crystal & system & method & remark & result \\
\hline
solid Ni(C7H14NS2)2 (C7H14NS2 has SMILES CCCN(CCC)C(=S)[S-]) & molecular crystal, space group P-1, 2 formula units per primitive cell, an ordered model of a disordered crystal & r²SCAN-D4//rev-vdW-DF2 & the same calculation in rev-vdW-DF2 missed its lab check on differences between like compounds; melting and decomposition are ignored; this method overstates metal-organics' vapor pressures, on average over tenfold; a very soft mode may overstate the entropy and pressure & log10 VP (Pa, 25 °C) -8.5; log10 VP (Pa, 200 °C) 2.1; log10 VP (Pa, 250 °C) 3.8; log10 VP (Pa, 300 °C) 5.1; sublimation temperature at 1 Torr vapor pressure 475 K \\
solid Al2(OSiMe3)2Cl4 & molecular crystal, space group P21/c, 2 formula units per primitive cell & r²SCAN+rVV10//rev-vdW-DF2 & the same calculation in rev-vdW-DF2 missed its lab check on differences between like compounds; melting and decomposition are ignored & log10 VP (Pa, 25 °C) -0.8; log10 VP (Pa, 50 °C) 0.6; log10 VP (Pa, 100 °C) 2.8; log10 VP (Pa, 150 °C) 4.5; sublimation temperature at 1 Torr vapor pressure 356 K \\
solid Zn(Et)2 & crystalline molecular solid, I41md symmetry, primitive-cell Z = 2 & r²SCAN+rVV10//rev-vdW-DF2 & the same calculation in rev-vdW-DF2 missed its lab check on differences between like compounds; melting and decomposition are ignored & log10 VP (Pa, -75 °C) -4.7; log10 VP (Pa, -25 °C) -0.7; log10 VP (Pa, 25 °C) 2.0; sublimation temperature at 1 Torr vapor pressure 301 K \\
solid Al(hfac)3 & hypothetical P21/c molecular crystal with 4 formula units in the primitive cell, packing taken from the Cr analog & rev-vdW-DF2 & this method missed its lab check on differences between like compounds; melting and decomposition are ignored; this method overstates metal-organics' vapor pressures, on average over tenfold; a very soft mode may overstate the entropy and pressure; this functional's sublimation energies depend on the pseudopotentials & log10 VP (Pa, -25 °C) -1.9; log10 VP (Pa, 25 °C) 2.2; log10 VP (Pa, 75 °C) 5.0; sublimation temperature at 1 Torr vapor pressure 298 K \\
solid Cu2(C6H10)2(C2O4) (C6H10 has SMILES CCC#CCC, C2O4 has SMILES O=C([O-])C(=O)[O-]) & molecular crystal, space group P21/c, 2 formula units per primitive cell & PBE0-D4//rev-vdW-DF2 & the same calculation in rev-vdW-DF2 missed its lab check on differences between like compounds; melting and decomposition are ignored; this method overstates metal-organics' vapor pressures, on average over tenfold & log10 VP (Pa, 25 °C) -7.4; log10 VP (Pa, 150 °C) 0.9; log10 VP (Pa, 200 °C) 3.0; log10 VP (Pa, 250 °C) 4.6; sublimation temperature at 1 Torr vapor pressure 451 K \\
bulk solid Mn(CO)4(NO) & crystalline molecular solid, C2/c symmetry, primitive-cell Z = 2 & r²SCAN-D4//rev-vdW-DF2 & the same calculation in rev-vdW-DF2 missed its lab check on differences between like compounds; melting and decomposition are ignored; this method overstates metal-organics' vapor pressures, on average over tenfold; the crystal's bond lengths may be wrong, to judge by measurements & log10 VP (Pa, -125 °C) -4.7; log10 VP (Pa, -75 °C) 0.4; log10 VP (Pa, -25 °C) 3.4; log10 VP (Pa, 25 °C) 5.3; sublimation temperature at 1 Torr vapor pressure 225 K \\
solid W(C2H4)2(CO)4 & molecular crystal, space group Aea2, 2 formula units per primitive cell & r²SCAN-D4//rev-vdW-DF2 & the same calculation in rev-vdW-DF2 missed its lab check on differences between like compounds; melting and decomposition are ignored; this method overstates metal-organics' vapor pressures, on average over tenfold & log10 VP (Pa, -25 °C) 0.9; log10 VP (Pa, 25 °C) 3.3; log10 VP (Pa, 75 °C) 5.0; sublimation temperature at 1 Torr vapor pressure 271 K \\
solid Gd(iPr-guan)3 & crystalline molecular solid, P-1 symmetry, primitive-cell Z = 2 & r²SCAN-D4//rev-vdW-DF2 & the same calculation in rev-vdW-DF2 missed its lab check on differences between like compounds; melting and decomposition are ignored; this method overstates metal-organics' vapor pressures, on average over tenfold & log10 VP (Pa, 25 °C) -3.9; log10 VP (Pa, 150 °C) 2.7; log10 VP (Pa, 200 °C) 4.4; log10 VP (Pa, 250 °C) 5.7; sublimation temperature at 1 Torr vapor pressure 408 K \\
solid Al2(C12H18N2O2)(Me)4 (C12H18N2O2 has SMILES CC([O-])=CC(C)=NCCN=C(C)C=C(C)[O-]) & molecular solid crystallizing in P-1, primitive cell containing 1 formula unit & rev-vdW-DF2 & this method missed its lab check on differences between like compounds; melting and decomposition are ignored; this method overstates metal-organics' vapor pressures, on average over tenfold; a very soft mode may overstate the entropy and pressure; this functional's sublimation energies depend on the pseudopotentials & log10 VP (Pa, 25 °C) -7.4; log10 VP (Pa, 125 °C) -0.5; log10 VP (Pa, 175 °C) 1.8; log10 VP (Pa, 225 °C) 3.6; sublimation temperature at 1 Torr vapor pressure 456 K \\
solid Al2(C2H7N2)2(Me)4 (C2H7N2 has SMILES CN(C)[NH-]) & molecular solid of P-1 symmetry, primitive cell containing 1 formula unit, packing assumed from the corresponding gallium compound & rev-vdW-DF2 & this method missed its lab check on differences between like compounds; melting and decomposition are ignored; this method overstates metal-organics' vapor pressures, on average over tenfold; a very soft mode may overstate the entropy and pressure; this functional's sublimation energies depend on the pseudopotentials & log10 VP (Pa, 25 °C) -0.2; log10 VP (Pa, 75 °C) 2.3; log10 VP (Pa, 125 °C) 4.2; sublimation temperature at 1 Torr vapor pressure 343 K \\
solid Zn2(S2CNEt2)4 & crystalline molecular solid, P21/c symmetry, primitive-cell Z = 2 & rev-vdW-DF2 & this method missed its lab check on differences between like compounds; melting and decomposition are ignored; this method overstates metal-organics' vapor pressures, on average over tenfold; this functional's sublimation energies depend on the pseudopotentials & log10 VP (Pa, 25 °C) -8.8; log10 VP (Pa, 175 °C) 0.2; log10 VP (Pa, 225 °C) 2.0; log10 VP (Pa, 275 °C) 3.5; sublimation temperature at 1 Torr vapor pressure 501 K \\
solid Ga(C7H9N)Cl2H (C7H9N has SMILES Cc1cncc(C)c1) & molecular crystal, space group P21/c, 4 formula units per primitive cell & PBE0-D4//rev-vdW-DF2 & the same calculation in rev-vdW-DF2 missed its lab check on differences between like compounds; melting and decomposition are ignored; this method overstates metal-organics' vapor pressures, on average over tenfold & log10 VP (Pa, 25 °C) -3.6; log10 VP (Pa, 100 °C) 0.4; log10 VP (Pa, 150 °C) 2.3; log10 VP (Pa, 200 °C) 3.8; sublimation temperature at 1 Torr vapor pressure 418 K \\